Simulation summary

At the r2SCAN on HSE06 geometries level, C substituting for O paired with Sr substituting for Hf in ordered Hf0.5Zr0.5O2 (#7) (polar orthorhombic phase, Hf and Zr in alternate (001) planes, charge +1, spin 1/2, on the O site with 2 Hf and 2 Zr at a mean 2.19 Å, about C1 symmetry, nucleus: O with 1 C at 1.39 Å, 2 Hf at 2.18 to 2.34 Å and 1 Zr at 2.31 Å, 1.39 Å from the atom with the most spin) (remark: this charge is never the stable one; in a test radical the isotropic part was over 25% off the all-electron value) shows an isotropic hyperfine parameter a for ¹⁷O of -19.1 MHz and a ¹⁷O anisotropic HFCC A_aniso (A∥ = A_iso + 2A_aniso) of -13.9 MHz.

According to HSE06, C substituting for O paired with Cl substituting for O in monoclinic ZrO2 (charge 0, spin 1/2, on the O site with 4 Zr at a mean 2.21 Å and the O site with 3 Zr at a mean 2.09 Å, about C1 symmetry, nucleus: O with 3 Zr at 2.04 to 2.18 Å, 4.27 Å from the atom with the most spin) (remark: this charge is never the stable one) has an isotropic hyperfine parameter a for ¹⁷O of -4.51 MHz, a ¹⁷O anisotropic HFCC A_aniso (A∥ = A_iso + 2A_aniso) of -2.21 MHz, a Voronoi atomic spin population ρ of 0.012 electrons, a local s-channel spin population (PAW-sphere projection) of 0.001 electrons and a local p-channel spin population (PAW-sphere projection) of 0.010 electrons.

According to HSE06, La substituting for Hf paired with interstitial Li in baddeleyite-type HfO2 (charge +1, spin 1/2, about C1 symmetry, nucleus: O with 1 O at 2.13 Å and 4 Hf at 2.18 to 2.73 Å, with the most spin) has an isotropic hyperfine parameter a for ¹⁷O of -70.8 MHz, a ¹⁷O anisotropic HFCC A_aniso (A∥ = A_iso + 2A_aniso) of -95.5 MHz, a ¹⁷O quadrupolar coupling constant CQ of -9.23 MHz, an EFG asymmetry parameter η of 0.12, a Voronoi atomic spin population ρ of 0.587 electrons and a local s-channel spin population (PAW-sphere projection) of 0.013 electrons.

At the r2SCAN on HSE06 geometries level, Mg substituting for Si paired with Mg substituting for Si in alpha-quartz SiO2 (charge -1, spin 1/2, about C1 symmetry, nucleus: O with 1 O at 1.32 Å and 1 Si at 1.70 Å, 1.32 Å from the atom with the most spin) (remark: in a test radical the isotropic part was over 25% off the all-electron value) shows an isotropic hyperfine parameter a for ¹⁷O of -40.7 MHz and a ¹⁷O anisotropic HFCC A_aniso (A∥ = A_iso + 2A_aniso) of -49.8 MHz.